First-principles data

crystal, space group, system, theory, remark, calculated Eg [eV], experimental value
RbKScSbTe4, P2/m, -, HSE06, -, 1.66, -
TiIr2In, #123, -, mBEEF, -, 0.00, -
Ti3In2, -, "(10-11) film, about 8 Å thick ({411} on the underlying cubic axes), with Tl for the outermost In", MGGAC, -, 0.00, -
Mg4Co, #15, "(001) slab, 15.6 Å film", HSE06, -, 0.00, -
Be2FeRuSi2, #38, -, r2SCAN, doubtful: the gap is so narrow that the bands may be crossed or inverted, 0.10, -
Sc3Rh2PdGa3, #189, "(10-10) slab, 12.4 Å film", r2SCAN, -, 0.00, -
Y3Rh2Sn, -, "(101) thin film, about 10 Å thick (on the ordered crystal's own axes), with Ir for the outermost Rh", HSE06, -, 0.00, -
Rh3GeBi2, #36, "(100) slab, 5.8 Å film", r²SCAN+SOC, -, 0.00, -
SrLa5In4, P4/mmm, "(110) surface, 11.0 Å film", optPBE-vdW, -, 0.00, -
SrAg2Te2, P-3m1, "(10-11) surface, 14.2 Å film", HSE06, -, 1.92, -
PtBiSb, P213, "(001) surface, 13.2 Å film", GAM, -, 0.00, -
Co3Ga4, #166, "(0001) slab, 19.2 Å film", LDA, -, 0.00, -
1T-NbS2, -, -, HSE12, -, 0.00, "NbS2 (phase not stated): band gap = 0 eV (a metal, no gap)"
VGe2O6, #15, "(001) slab, 5.2 Å film", LDA, doubtful: the gap is so narrow that the bands may be crossed or inverted, 0.07, -
Ti2NiAl, I4/mmm, "(100) surface, 6.2 Å film", HSEsol, -, 0.00, -
CsTlTe, #156, "(11-20) slab, 9.9 Å film", HISS+SOC, -, 1.89, -
PdRuF6, #148, "(10-10) slab, 7.2 Å film", HSE06, doubtful, 1.24, -
InSeO3F, #11, "(010) slab, 10.2 Å film", HSE06, -, 4.19, -
PdNiSn4, #123, -, HSE06, -, 0.00, -
Rh8Cu, #139, "(100) slab, 8.0 Å film", HSE06, -, 0.00, -
Rh4Zn3Sb, #139, "(100) slab, 8.6 Å film", LDA, -, 0.00, -
PdRhSe3, R-3, -, PBEsol, -, 0.00, -
Zr2Ta2Rh, #139, -, r²SCAN+D3(BJ)+SOC, -, 0.00, -
CoAlCl6, #5, -, HISS, -, 4.08, -